First-principles data

crystal; space group; case; functional; average volume per atom [Å³/atom]
InBN₂; P6̄m2; -; LDA; 14.3
GeSiO₄; I4̄; +0.75% biaxial strain in the (110) plane; PET-OMat-S (machine-learned potential); 16.1